Calculated properties

Calculations on the band of the symmetric C-H stretch of CH3 bonded to N (2 modes per cell) at the reacting site before the step (O)2Hf(NEtMe)2* + H2O → (O)2Hf(NEtMe)(OH)* + HNEtMe (earlier: Hf(NEtMe)4 binds at O-H and loses NEtMe as HNEtMe, then the grafted group loses NEtMe as HNEtMe to another O-H) on amorphous SiO2 with 4.1 OH/nm² (slab model with a cell area of 1.5 nm²) with r2SCAN+rVV10 (remark: not checked against measurements; one small patch, and a learned potential made the glass) yield an infrared intensity (per cell, field normal to the surface) of 130 km/mol.